Calculated properties

When the reaction Cr(CO)6 → Cr(CO)5* + CO (neutral ligand's displacement) on β-Si3N4(0001) with 6.0 surface NH2 and 6.0 surface NH species per square nanometre (slab model with a 1.50 nm² lateral cell) is calculated with r2SCAN+rVV10, the d(Cr–N) at the TS (bond formed) is 3.05 angstrom, the transition-state interatomic distance of the Cr–C bond broken in the reaction is 2.81 angstrom and the lower bound on the magnitude of the imaginary frequency at the transition state is 133 cm^-1.